{"compound": "Hf-Co-Al compound Hf2CoAl4", "space_group": "Cm, no. 8", "method": "r2SCAN+rVV10", "density of states within about 0.2 eV of the Fermi level [states/eV per atom]": 0.590}
{"compound": "dicopper oxide", "space_group": "Fm-3m, no. 225", "method": "r2SCAN+D4", "density of states within about 0.2 eV of the Fermi level [states/eV per atom]": 1.317, "mean Fermi velocity [10⁵ m/s]": 1.089}
{"compound": "Mg3Y2Co2", "space_group": "C2/m", "method": "PBEsol+SOC", "density of states within about 0.2 eV of the Fermi level [states/eV per atom]": 0.770}
{"compound": "tungsten molybdenum silicide W3MoSi2", "space_group": "Fmm2, no. 42", "method": "rSCAN", "density of states within about 0.2 eV of the Fermi level [states/eV per atom]": 0.585}
{"compound": "Ti-Al compound TiAl7", "space_group": "Fm-3m, no. 225", "system": "biaxial ε∥ = -1%, (001) plane", "method": "DFT (LDA)", "density of states within about 0.2 eV of the Fermi level [states/eV per atom]": 0.647, "energy relative to the unstrained cell [meV/atom]": 1.386, "mean in-plane stress, positive in tension [GPa]": -1.427}
{"compound": "Ti-Nb-Ni-Pt compound TiNb5NiPt", "space_group": "Pmm2, no. 25", "system": "biaxial ε∥ = +1.5%, (100) plane", "method": "HISS+SOC", "density of states within about 0.2 eV of the Fermi level [states/eV per atom]": 0.537}
{"compound": "niobium monoxide", "space_group": "P-6m2, no. 187", "method": "DFT (LDA)", "density of states within about 0.2 eV of the Fermi level [states/eV per atom]": 0.537, "mean Fermi velocity [10⁵ m/s]": 6.085}
{"compound": "Sc-Ta-Co compound Sc3TaCo4", "space_group": "P4/mmm, no. 123", "system": "(001) biaxial strain, ε∥ = +2%, ε⊥ = 0", "method": "OFR2", "density of states within about 0.2 eV of the Fermi level [states/eV per atom]": 0.949}
{"compound": "NbTi2S2Se4", "space_group": "P3m1, no. 156", "method": "v2-sregTM", "density of states within about 0.2 eV of the Fermi level [states/eV per atom]": 0.438}
{"compound": "gold difluoride", "space_group": "Cmce, no. 64", "method": "rVV10", "remark": "doubtful: a missing or small moment may come from starting with too little spin, or none", "density of states within about 0.2 eV of the Fermi level [states/eV per atom]": 0.532}
{"compound": "tantalum tin platinum sulfide TaSnPtS6", "space_group": "P3m1, no. 156", "method": "hybrid DFT (HSE06)", "density of states within about 0.2 eV of the Fermi level [states/eV per atom]": 0.170}
{"compound": "Ti-Cr compound TiCr2", "space_group": "Fd-3m, no. 227", "system": "uniaxial strain ε = +1.2% along [111]", "method": "MGGAC", "remark": "doubtful: the k-mesh, or the interpolation on it, may be too coarse", "density of states within about 0.2 eV of the Fermi level [states/eV per atom]": 0.479}
{"compound": "In-Pb-Bi compound In3PbBi", "space_group": "P21/m, no. 11", "method": "DFT (r2SCAN)", "remark": "doubtful", "density of states within about 0.2 eV of the Fermi level [states/eV per atom]": 0.271}
{"compound": "NiGeO2", "space_group": "P4/nmm, no. 129", "method": "DFT (LDA)", "density of states within about 0.2 eV of the Fermi level [states/eV per atom]": 0.218}
{"compound": "Ni-Ag-Cu-Al compound Ni3AgCu2Al2", "space_group": "R3m, no. 160", "system": "in the Ni3AgCu2Sn2 lattice", "method": "DFT (r2SCAN)", "density of states within about 0.2 eV of the Fermi level [states/eV per atom]": 0.595}
{"compound": "hafnium gold silicide HfAuSi2", "space_group": "P4/nmm, no. 129", "method": "DFT (r2SCAN)", "density of states within about 0.2 eV of the Fermi level [states/eV per atom]": 0.369}
{"compound": "copper silver iridium bromide CuAgIrBr6", "space_group": "R3, no. 146", "system": "biaxial ε∥ = +1.2%, (0001) plane", "method": "rVV10", "density of states within about 0.2 eV of the Fermi level [states/eV per atom]": 0.891, "energy relative to the unstrained cell [meV/atom]": 1.632, "mean in-plane stress, positive in tension [GPa]": 0.835}
{"compound": "Y-Lu-Au compound YLuAu6", "space_group": "Pmm2, no. 25", "system": "uniaxial strain ε = +0.75% along [001]", "method": "DFT (r2SCAN)", "density of states within about 0.2 eV of the Fermi level [states/eV per atom]": 0.312, "energy relative to the unstrained cell [meV/atom]": 0.407, "uniaxial stress, positive in tension [GPa]": 0.798}
{"compound": "SrCuSi2", "space_group": "Cmcm", "method": "DFT (LDA)", "density of states within about 0.2 eV of the Fermi level [states/eV per atom]": 0.350}
{"compound": "Ta-W compound TaW3", "space_group": "Immm, no. 71", "method": "DFT (LDA)", "density of states within about 0.2 eV of the Fermi level [states/eV per atom]": 0.376, "mean Fermi velocity [10⁵ m/s]": 7.822}
{"compound": "Mn-Co-Pt-Cu compound Mn2CoPt2Cu3", "space_group": "Amm2, no. 38", "method": "DFT (r2SCAN)", "density of states within about 0.2 eV of the Fermi level [states/eV per atom]": 0.369, "spin polarisation near the Fermi level [%]": -28.17, "largest spin moment on one atom [μB]": 3.988}
{"compound": "Fe-Co-Pt-Ni compound Fe2Co3Pt2Ni", "space_group": "I-4m2, no. 119", "method": "DFT (r2SCAN)", "density of states within about 0.2 eV of the Fermi level [states/eV per atom]": 0.819, "spin polarisation near the Fermi level [%]": -68.47, "largest spin moment on one atom [μB]": 3.161}
{"compound": "scandium titanium bismuth phosphide ScTi3Bi2P2", "space_group": "P3m1, no. 156", "method": "HSE12s", "density of states within about 0.2 eV of the Fermi level [states/eV per atom]": 0.488}
{"compound": "rocksalt scandium antimonide", "space_group": "Fm-3m, no. 225", "method": "vdW-DF2", "density of states within about 0.2 eV of the Fermi level [states/eV per atom]": 0.171, "mean Fermi velocity [10⁵ m/s]": 5.559, "shear modulus (Hill average) [GPa]": 35.02, "Young's modulus (Hill average) [GPa]": 87.24, "elastic constant C11 [GPa]": 124.0, "elastic constant C12 [GPa]": 23.74}